First-principles data

- Nb2WRe5N12 (space group P321, #150): DFT-PBEsol computed band gap 0.0 eV